First-principles data

[r2SCAN, from the optical spectrum] Pd2SbTe [P-6m2]: plasma energy of the free electrons = 5.53 eV